formula & space group & system & method & result & observed \\
\hline
BiSI & P-3m1 & (0001) surface & r2SCAN+rVV10 & surface energy 0.12 J/m² & - \\
InScSe2 & R3m & - & r2SCAN+rVV10 & net magnetic moment 0.00 μB per atom & - \\
GaF3 & Cmcm & - & HSE06 & calculated least direct gap 7.73 eV & GaF3 (R-3c): band gap 9.8 eV \\
AlGaRu & I4mm & - & r2SCAN & formation energy -0.58 eV per atom & - \\
IrSnBr5 & P2_1 & - & r2SCAN & formation energy -0.60 eV per atom & - \\
AlPtNb & Imma & (103) surface & r2SCAN & surface energy 2.29 J/m² & - \\
Mg5Zn11O16H15F15 & P1 & (111) surface & r2SCAN & surface energy 0.61 J/m² & - \\
Al2NiLi & P4/mmm & (110) surface, spin-restricted & r2SCAN & surface energy 1.16 J/m² & - \\
La3Bi5O12 & I213 & - & r2SCAN+U & density 7.77 g/cm³; energy above competing phases 113 meV/atom & - \\
Pd3AgO6 & Cmmm & - & r2SCAN & density 7.60 g/cm³; cohesive energy 3.71 eV/atom; states at Fermi level 0.203 per eV per atom & - \\
HfMo6S14Cl12 & C2/m & - & r2SCAN+D4 & density 3.43 g/cm³ & - \\
Gd2S3-type Y2O3 & Pnma & - & HSE06 & calculated band gap 4.28 eV & Y2O3 (Ia-3): band gap 5.6 eV (approximate) \\